First-principles data

a-InGaZnO4 at a low density of 5.24 g/cm³, In atom (neighbours O at 2.01, 2.02, 2.11 and 2.12 Å; nearest metal Ga at 3.24 Å; 2.64 Å from the defect) at interstitial H (charge +1; as a hydroxyl; nearest metals Zn at 2.4 Å, In at 2.6 Å, In at 2.9 Å, In at 3.1 Å and Ga at 3.2 Å) by LAK on r2SCAN geometries (remark: such values missed their lab check, which had only other elements; a learned potential made the glass; the sign means little, as η is near 1) → ¹¹⁵In C_Q 253 MHz, electric field gradient asymmetry parameter 0.96
clean (0001) surface of ruthenium, reaction tBuCOOH → O2CtBu* + H* (by O-H scission; tBuCOOH = pivalic acid), 1.01 nm² cell by r2SCAN+rVV10 (remark: this method missed its lab check on barriers) → ΔE‡ (from the adsorbed state) 0.37 eV, ΔE‡ relative to the separated reactants -0.90 eV
asymmetric 50.1° grain boundary (2 -3 0)/(-2 8 -7) (Σ39) in bcc W by PBEsol + Landauer transport (remark: the same calculation in r2SCAN missed its lab check) → area-normalized resistance 1.52 fΩ m², mean electron reflection probability for incidence from the (2 -3 0) grain 57.7 %, mean electron reflection probability for incidence from the (-2 8 -7) grain 58.1 %, Landauer conductance divided by cross-sectional area 0.3812 ×10¹⁵ S/m²
amorphous MoO3 surface (4.1 OH nm⁻²) representing the native oxide on Mo relative to the amorphous HfO2 surface (6.7 OH nm⁻²), initial uptake of tetrakis(dimethylamido)hafnium with no inhibitor, precursor at 10 Pa by transition-state theory on optB88-vdW//r2SCAN+rVV10 (no better than guessing on published processes) (remark: r2SCAN+rVV10 missed its lab check on sticking probabilities; first steps on ideal surfaces, not a film's selectivity; one patch of a glass that a learned potential made; this approach missed its lab check on selectivity; uptake on oxidised Mo may be too high) → log₁₀(r(oxidised Mo)/r(HfO2)), T = 150 °C 0.0, log₁₀(r(oxidised Mo)/r(HfO2)), T = 250 °C 0.0, log₁₀(r(oxidised Mo)/r(HfO2)), T = 350 °C 0.0